{"compound": "tetragonal FeV2InN", "space_group": "P4/mmm, no. 123", "method": "rMGGAC", "D(E) averaged from about 0.2 eV below to about 0.2 eV above E_F [states/eV per atom]": 0.730, "spin polarisation near the Fermi level [%]": -36.52, "maximum spin magnetic moment on a single atom [μB]": 2.564}